We ran PBEsol on CoPdNi2 (space group R3m) (+2.4% biaxial strain in the (0001) plane) (remark: without LO-TO splitting) and found that its highest-frequency Γ mode without LO–TO splitting is 307 cm-1.